DFT results

Within PET-OMat-S (machine-learned potential), ordered Sb2AsTe0.5S1.5 (space group Cm) (remark: doubtful: it includes the strain energy of another functional's geometry) is found to have a mixing energy relative to Sb2AsS2 and Sb2AsTe2 in the C2/m structure of 3.093 meV/atom.